Simulation summary

## SnB4S7 (Pmn21, #31), (210)-oriented surface, terminated by S over BS and S
r²SCAN results
specific surface energy: 0.35 J/m²

## CaCr(PO4)2 (C2/m, #12), (11-2)-oriented surface, terminated by O over O
r²SCAN results
perpendicular relaxation of the outermost oxygen atoms away from the slab's central plane: -0.22 Å